DFT results

monoclinic KRb5Br6 in #8 was studied in r2SCAN+D4, where its ω_max(Γ) of the simulation cell equals 118.7 cm-1 and its excess enthalpy over a mechanical mixture of R3m RbBr and R3m KBr equals 0.656 meV/atom.
KRb3Te2Br8I4 in Pm was studied in PET-OMAD-S+D3(BJ) (machine-learned potential), where its ω_max(Γ) of the simulation cell equals 198.9 cm-1 and its excess enthalpy over a mechanical mixture of C2/m K2TeBr4I2 and C2/m Rb2TeBr4I2 equals 1.176 meV/atom.
Within PET-MAD-S 1.6+D3(BJ) (machine-learned potential), K2NaYCl6 in R-3 is found to have an ω_max(Γ) of the simulation cell of 287.6 cm-1.
Within MACE-MPA-0 (machine-learned potential), Zn4Si3GeO12 in Cm is found to have an ω_max(Γ) of the simulation cell of 1026 cm-1.
Within EAM (force field), AgPd5Al9 in R3 is found to have an ω_max(Γ) of the simulation cell of 298.1 cm-1 and an excess enthalpy over a mechanical mixture of P-3m1 Ag2Al3 and P-3m1 Pd2Al3 of 2.206 meV/atom.
orthorhombic Sc4BiTeS2 in #47 was studied in PET-OMat-S (machine-learned potential), where its ω_max(Γ) of the simulation cell equals 274.3 cm-1.
Within PET-OMat-S (machine-learned potential), rhombohedral Pd3Au3Ag3In5Sn in #146 is found to have an ω_max(Γ) of the simulation cell of 178.9 cm-1.
Within PET-OMAD-S (machine-learned potential), tetragonal ordered BaIn2.5Ga1.5 in #115 is found to have an ω_max(Γ) of the simulation cell of 181.8 cm-1.
orthorhombic Ni2Co5CuAl8 in #38 was studied in EAM (force field), where its ω_max(Γ) of the simulation cell equals 343.0 cm-1.
Within MACE-MPA-0 (machine-learned potential), rhombohedral NaBaSr3Ta3O12 in #166 is found to have an ω_max(Γ) of the simulation cell of 807.4 cm-1.
Within GGA-PBEsol, cubic W3Pd in #223 is found to have an ω_max(Γ) of the simulation cell of 250.3 cm-1, a polycrystalline Poisson's ratio ν (Hill average) of 0.344, a longitudinal acoustic velocity (polycrystalline average) of 4.975 km/s, a vt (polycrystal) of 2.424 km/s and a Debye temperature (elastic) of 325.9 K.
Within PET-OMAD-S+D3(BJ) (machine-learned potential), monoclinic Li4Bi4SeS3 in #8 is found to have an ω_max(Γ) of the simulation cell of 422.6 cm-1 and an excess enthalpy over a mechanical mixture of P21/m LiBiS and P21/m LiBiSe of -4.954 meV/atom.